Computed values

- VMo7 in R-3m: r²SCAN number of 3d electrons per vanadium atom in filled states 3.8, normalized first moment of the occupied V 3d projected density of states about EF -1.88 eV, number of 4d electrons per molybdenum atom in filled states 5.2, normalized first moment of the occupied Mo 4d projected density of states about EF -2.83 eV
- KUWO₆ in Imma: r2SCAN+U number of 5d electrons per tungsten atom in filled states 2.9, occupied W 5d band center relative to the valence band maximum -5.12 eV, number of 2p electrons per oxygen atom in filled states 4.7, occupied O 2p band center relative to the valence band maximum -3.11 eV
- Ba₂GaAsO in P2₁/m: r2SCAN+rVV10 number of 5p electrons per barium atom in filled states 5.9, occupied Ba 5p band center relative to the valence band maximum -13.54 eV, number of 4s electrons per gallium atom in filled states 1.4, occupied Ga 4s band center relative to the valence band maximum -5.16 eV, number of 4p electrons per gallium atom in filled states 1.7, occupied Ga 4p band center relative to the valence band maximum -2.56 eV
- K₃Na₂LiTeO₆ in Cc: r²SCAN number of 2p electrons per oxygen atom in filled states 5.2, occupied O 2p band center relative to the valence band maximum -1.53 eV
- HfZrP2S2 in Imm2: r²SCAN number of 5d electrons per hafnium atom in filled states 2.8, number of 4d electrons per zirconium atom in filled states 2.8, number of 3p electrons per phosphorus atom in filled states 3.6, normalized first moment of the occupied P 3p projected density of states about EF -3.07 eV, number of 3p electrons per sulfur atom in filled states 4.6, normalized first moment of the occupied S 3p projected density of states about EF -3.41 eV
- KCaIrH₆ in F4̄3m: r²SCAN number of 3p electrons per potassium atom in filled states 6.0, occupied K 3p band center relative to the valence band maximum -11.40 eV, number of 5d electrons per iridium atom in filled states 8.2, occupied Ir 5d band center relative to the valence band maximum -1.00 eV, number of 1s electrons per hydrogen atom in filled states 1.3, occupied H 1s band center relative to the valence band maximum -2.10 eV
- Ba2Sr2Au3 in I213: r²SCAN number of 5p electrons per barium atom in filled states 6.0, normalized first moment of the occupied Ba 5p projected density of states about EF -14.39 eV, number of 5d electrons per gold atom in filled states 9.9, normalized first moment of the occupied Au 5d projected density of states about EF -4.71 eV
- LaAu₂In₃ in C2/m: r²SCAN number of 5d electrons per lanthanum atom in filled states 2.2, normalized first moment of the occupied La 5d projected density of states about EF -2.61 eV, number of 4f electrons per lanthanum atom in filled states 0.2, normalized first moment of the occupied La 4f projected density of states about EF -1.83 eV, number of 5d electrons per gold atom in filled states 9.5, normalized first moment of the occupied Au 5d projected density of states about EF -5.02 eV
- LaYIr in C2/m: r²SCAN number of 5d electrons per iridium atom in filled states 8.0, normalized first moment of the occupied Ir 5d projected density of states about EF -2.69 eV
- La₂Pd₅ in Cccm: r²SCAN number of 5d electrons per lanthanum atom in filled states 2.0, normalized first moment of the occupied La 5d projected density of states about EF -2.82 eV, number of 4f electrons per lanthanum atom in filled states 0.2, normalized first moment of the occupied La 4f projected density of states about EF -2.59 eV, number of 4d electrons per palladium atom in filled states 9.3, normalized first moment of the occupied Pd 4d projected density of states about EF -3.03 eV
- Sc₂Pt₅Ga in Pbam: r²SCAN number of 4p electrons per gallium atom in filled states 2.5, normalized first moment of the occupied Ga 4p projected density of states about EF -4.62 eV
- C₁₆H₂₆Cl₂N₄O₄Pt in P1̄: r2SCAN+rVV10 number of 2p electrons per nitrogen atom in filled states 3.0, occupied N 2p band center relative to the valence band maximum -6.59 eV, number of 1s electrons per hydrogen atom in filled states 0.7, occupied H 1s band center relative to the valence band maximum -4.99 eV, number of 5d electrons per platinum atom in filled states 7.9, occupied Pt 5d band center relative to the valence band maximum -4.48 eV